Calculated properties

Crystal, Space group, System, Method, Remark, Result
rhombohedral ZnInGaO4 (indium gallium zinc oxide), R3m, antimony atom occupying a gallium lattice site, DD-RSH-CAM, a further charge may be stable, q_max (stable charge states) 2 e; lowest stable charge state 0.00 e
beta-silicon nitride, -, "carbon atom occupying a nitrogen lattice site, 2c (on the threefold axis) N site, charge -1, no free-carrier scattering, 1e20 defects/cm³", HSE06 (partly with r²SCAN force constants) + T-matrix and Boltzmann transport, the same calculation in r2SCAN missed its lab check on dopants that give free carriers; the change in the bonds probably reaches beyond the atoms calculated; this method makes the pure crystal's conductivity far too high, mode-averaged phonon scattering rate at 2 THz due solely to defect-induced mass disorder 0.00063 ns⁻¹; mode-averaged phonon scattering rate at 3 THz due solely to defect-induced mass disorder 0.0043 ns⁻¹; mode-averaged phonon scattering rate at 4 THz due solely to defect-induced mass disorder 0.0088 ns⁻¹; mode-averaged phonon scattering rate at 6 THz due solely to defect-induced mass disorder 0.065 ns⁻¹; mode-averaged phonon scattering rate at 8 THz due solely to defect-induced mass disorder 0.35 ns⁻¹; mode-averaged phonon scattering rate at 12 THz due solely to defect-induced mass disorder 2.9 ns⁻¹
cubic Ir (iridium), Fm-3m, "in uniaxial strain normal to (100), lateral lattice held", DFT-r2SCAN, past the first instability in r2SCAN, bond length d of the most stretched Ir–Ir pair at a tensile strain of 12% 2.885 Å; bond length d of the most stretched Ir–Ir pair at a tensile strain of 15% 2.929 Å; bond length d of the most stretched Ir–Ir pair at a tensile strain of 18% 2.972 Å; bond length d of the most stretched Ir–Ir pair at a tensile strain of 21% 3.017 Å; bond length d of the most stretched Ir–Ir pair at a tensile strain of 24% 3.061 Å; bond length d of the most stretched Ir–Ir pair at a tensile strain of 27% 3.106 Å
"Mo (110), bare", -, "inhibitor layer of imidazole (bound by imidazole → C3H3N2* + ½ H2), 1.54 nm² cell", RPBE//r²SCAN+rVV10, r2SCAN+rVV10 missed its lab check on layers' densities and losses, reaction energy per molecule for raising the grafting density from 3.9 to 4.6 nm⁻² 0.51 eV; reaction energy per molecule for raising the grafting density from 4.6 to 5.2 nm⁻² 0.71 eV; reaction energy per molecule for raising the grafting density from 5.2 to 5.9 nm⁻² 1.55 eV; reaction energy per molecule for raising the grafting density from 5.9 to 6.5 nm⁻² 3.16 eV
monoclinic gallium oxide, -, "zinc atom occupying a gallium lattice site, tetrahedral Ga site, charge -1, no free-carrier scattering, 1e20 defects/cm³", PBEsol (partly with r²SCAN force constants) + T-matrix and Boltzmann transport, the same calculation in r2SCAN missed its lab check on dopants that give free carriers; the defect's scattering is probably a little low, ⟨τ_ph-def⁻¹⟩ at 1.5 THz (IFC perturbation only) 0.51 ns⁻¹; ⟨τ_ph-def⁻¹⟩ at 2 THz (IFC perturbation only) 2.4 ns⁻¹; ⟨τ_ph-def⁻¹⟩ at 3 THz (IFC perturbation only) 14 ns⁻¹; ⟨τ_ph-def⁻¹⟩ at 4 THz (IFC perturbation only) 26 ns⁻¹; ⟨τ_ph-def⁻¹⟩ at 6 THz (IFC perturbation only) 42 ns⁻¹
alpha-Al2O3, R-3c, "vacancy of Al, charge 0, spin 3/2, about C3 symmetry, nucleus: Al with 6 O at 1.84 to 1.99 Å, 1.87 Å from the atom with the most spin, mean of 3 alike", r²SCAN on HSE06 geometries, the ground state is unsure, ²⁷Al C_Q -1.95 MHz; net spin within the atom's Voronoi cell -0.005 electrons
a-Ga-Zn-O (cation ratio Ga:Zn = 1:2), -, "O atom (bonded to 4 Zn; 3.42 Å from the defect) at interstitial H (charge +1; as a hydroxyl; nearest metals Zn at 2.5 Å, Zn at 2.5 Å, Zn at 2.7 Å, Zn at 2.9 Å and Zn at 3.2 Å)", HSE06 on r²SCAN geometries, such values missed their lab check; a learned potential made the glass; includes a lasting rearrangement of the glass, ¹⁷O NMR quadrupolar coupling parameter C_Q 5.21 MHz
4H-silicon carbide, -, "carbon–hydrogen complex (C_{Si}–H_{i}), 4H polytype, charge 0, spin 1/2, on the hexagonal site of Si, about Cs symmetry, nucleus: Si with 4 C at 1.88 to 1.90 Å, 2.62 Å from the atom with the most spin, mean of 2 alike", DFT-HSE06, the isotropic part lacks core polarization, ²⁹Si isotropic hf coupling (A_xx + A_yy + A_zz)/3 -61.3 MHz; ²⁹Si dipolar hyperfine coupling T (A∥ = a_iso + 2T) -3.47 MHz
"silanol-terminated SiO2(101) in the α-cristobalite structure, α_OH = 4.9 OH/nm² (single silanols only)", -, "reaction O-Zr(NMe2)3* + H → O-Zr(NMe2)2* + HNMe2 (ligand's removal by a hydrogen atom; following O-H* + Zr(NMe2)4 → O-Zr(NMe2)3* + HNMe2; the grafted Zr is bonded to one O and one OH of the surface), 1.63 nm² cell", rev-vdW-DF2//r²SCAN+rVV10, not checked against measurements; a lower path may exist, E_TS relative to separated reactants -0.53 eV
the reaction AlH3(N(CH3)3)* → AlH2(N(CH3)3)* + H* on Al/Sc-terminated Al3Sc(111) precovered with 10.3 Sc per nm², -, 1.16 nm² cell, rev-vdW-DF2, this method missed its lab check on clean surfaces' barriers; the saddle has no imaginary mode on a rigid slab, "apparent activation barrier, referenced to the gas-phase reactant -2.63 eV"
hexagonal Ru (ruthenium), P63/mmc, "Cr substituting for Ru at the basal ⟨a⟩ edge dislocation, Burgers vector 1/3⟨11-20⟩, line along ⟨1-100⟩, glide plane (0001), one defect per 9.3 Å of line", DFT-PBEsol, -, d_NN(Cr) at the dislocation core 2.42 Å; q_Löwdin(Cr) at the dislocation core 0.33 e; core-centre distance of the minimum-energy site 2.3 Å; excess Voronoi volume of its most stable site in the clean dislocation core -2.1 %
the gas-phase silylation TaBr5 + SiH4 → Ta(SiH3)Br4 + HBr, -, -, ωB97M-V//ωB97X-D3(BJ), -, Eckart-barrier tunneling enhancement factor at the highest saddle point at 100 °C 1.1; Eckart-barrier tunneling enhancement factor at the highest saddle point at 200 °C 1.1; Eckart-barrier tunneling enhancement factor at the highest saddle point at 300 °C 1; Eckart-barrier tunneling enhancement factor at the highest saddle point at 400 °C 1
the gas-phase dissociation RuCpCl → RuCp + Cl, -, -, CCSD(T)//ωB97X-D3(BJ), not checked against measurements; some of this molecule's thresholds have a large triples correction, bond dissociation energy (BDE) at 0 K 5.07 eV
orthorhombic Pca2_1 Hf0.5Zr0.5O2 with Y and Ti on 12.5% and 6.25% of the cation sites and compensating V_O on 3.12% of the O sites, -, "stress-free, one quasi-random Hf13Zr13Y4Ti2O62 cell, single domain, axis 1 the long one and 3 along the polarization as counted from fluorite", DFT-PBEsol, not checked against measurements; the polar phase is strongly distorted, piezoelectric modulus e33 -0.62 C/m2; piezoelectric modulus e31 -0.49 C/m2; piezoelectric modulus e32 -0.61 C/m2; piezoelectric modulus e15 0.02 C/m2; piezoelectric modulus e24 0.79 C/m2
"ZnO (hexagonal, P63mc) with 6.25% Y occupancy on the Zn site (2.6×10²¹ cm⁻³)", -, "periodic array of neutral dopants, at the undoped r2SCAN lattice, no spin-orbit coupling", HSE06 on r²SCAN geometries, this method missed its lab check, rigid-band blue shift of the absorption edge of the undoped host at the same electron density 1.999 eV; optical mass for the same number of electrons added to the frozen bands of the undoped host 0.550 m_0; bare plasma energy for the same number of electrons in the rigid bands of the undoped host 2.57 eV
F⁺ fragment ion production via e⁻ + CF3OCHF2 → CF3OCHF + F⁺ + 2e⁻ in the gas phase, -, parent molecule: difluoromethyl trifluoromethyl ether, ωB97M-V//ωB97X-D3(BJ), -, 0 K thermochemical threshold energy 22.73 eV
W, Im-3m, Bi on W's site at the top of the slip by 1/2[1-11] on (110), DFT-r2SCAN, -, "Bader charge on Bi at the site closest to the fault plane -0.25 e; d_min(Bi–X) at the site nearest the fault plane, X = any neighboring atom 2.811 Å; Bader charge of Bi far from the fault -0.25 e; distance between Bi and its closest neighboring atom, far from the fault 2.825 Å; relaxation volume at a bulk-like site far from the fault plane 6.3 Å^3"
a shorted capacitor of polar (Pca21) Hf0.5Zr0.5O2 (001) between W(110) electrodes, -, "8 cation planes thick, ordered alloy, bcc W strained to fit the film, abrupt single-domain model, polarization counted from cubic fluorite, with 1/2 O added and 1/2 H added for each outermost cation at its top interface, polarized away from the top interface, planes counted from the interface that the polarization points away from", r²SCAN+rVV10, not checked against measurements, "layer-projected DOS at the Fermi energy, cation layer 7 0.0089 per eV per cation; layer-projected DOS at the Fermi energy, cation layer 8 0.23 per eV per cation"
"In2O3(111) (bixbyite, clean surface)", -, "Cl atom (in Cl3Hf; bonded to Hf; Cl-Hf 2.37 Å) of the adsorbed product of the step HfCl4 → HfCl3* + Cl*, coverage 0.56 per nm²", r²SCAN on r²SCAN+rVV10 geometries, the product may have lower forms, net Bader charge of the chlorine atom in the ground state -0.65 e; q_Bader(Cl) with the core hole (hole charge included) 0.08 e; Bader electrons gained by the adsorbate upon core-hole creation (overestimates the charge transfer) 0.22
H2O* → OH* + H* on Cu(111), -, -, RPBE//rev-vdW-DF2, -, "barrier height from the adsorbed reactant to the transition state 1.45 eV; apparent activation barrier, referenced to the gas-phase reactant 1.49 eV"
diamond cubic silicon, -, "substitutional gold atom, charge +1, spin 1, about Cs symmetry, nucleus: Au with 4 Si at 2.44 to 2.47 Å, part of the defect and with the most spin", DFT-HSE06, the ground state is unsure, net spin within the atom's Voronoi cell 0.340 electrons; s contribution to the site's PAW-sphere spin magnetisation -0.007 electrons; integrated p spin density inside the atomic PAW sphere 0.171 electrons; d contribution to the site's PAW-sphere spin magnetisation 0.057 electrons
oxidation of the Ge–Ge bond in the germanium cluster model Ge(OH)3–GeH3 by HO2⁻ in aqueous solution, -, "3 further explicit waters, etchant at 1 mol/L, multistep oxidation", ωB97M-V/C-PCM//B3LYP-D4, "this method missed its lab check; probably too high, as this functional overestimates saddles with a long O-O bond; ωB97M-V's barriers for Ge and SiGe are far above those from measured etch rates", activation free energy at 25 °C (largest rise from the reactants or any earlier minimum) 67.8 kJ/mol; log10 of the reaction rate per bond in 1/s from the Eyring equation at 25 °C with 1 M etchant 0.9
subsurface Cl interstitial at the Al-terminated RuAl(100) surface, -, "1.4 Cl atoms/nm², most stable site up to 2.15 Å deep", r²SCAN+rVV10 on rescaled rev-vdW-DF2 geometries, the same calculation in rev-vdW-DF2 missed its lab check on pure metals; a host atom moved far off its site, Cl absorption energy relative to gas-phase HCl − ½ H2 (negative = exothermic) 5.28 eV; energy referenced to chlorine adsorbed on the surface 7.30 eV
coincidence interface of Mo(110) with Ru(0001), -, "matched at 15:16 surface cells, rotated by 24.7°, Ru strained by 3% and 0.9%", r²SCAN+rVV10, not checked against measurements; an idealized interface, "work of cleaving inside the Mo, leaving its interfacial layer attached 6.69 J m-2"